| compound | symmetry | case | functional | result |
|---|---|---|---|---|
| rutile GeO2 | P4_2/mnm | -0.8% [001] uniaxial strain | GGA-PBEsol | ΔE vs. the undeformed cell 0.802 meV/atom; uniaxial stress (tension positive) -3.400 GPa |
| delafossite CuGaO2 | R-3m | +1.6% uniaxial strain along [0001], other dimensions held | MACE-MPA-0 (machine-learned potential) | ΔE vs. the undeformed cell 3.466 meV/atom; uniaxial stress (tension positive) 5.939 GPa |
| tetragonal V3Al | P4/mmm | -0.8% (100) biaxial strain | MACE-MPA-0 (machine-learned potential) | ΔE vs. the undeformed cell 0.959 meV/atom; average of the two in-plane principal stresses (tension taken as positive) -1.400 GPa |
| cubic CaSiO3 perovskite | Pm-3m | -1% [001] uniaxial strain | LDA | ΔE vs. the undeformed cell 0.896 meV/atom; uniaxial stress (tension positive) -3.286 GPa |